Computed values

orthorhombic InCuBaS₃ in Cmcm, #63 was studied in DFT (r2SCAN), where its volume per atom equals 22.2 Å³ per atom.